Calculated properties

| Formula | Space group | System | Theory | Remark | Highest optical phonon frequency at Γ [cm⁻¹] |
|---|---|---|---|---|---|
| tetragonal Cs2KMoBrF5 | I4mm, tetragonal | +1.5% equibiaxial strain in (001) | DFT (r2SCAN) | without LO-TO splitting | 475 |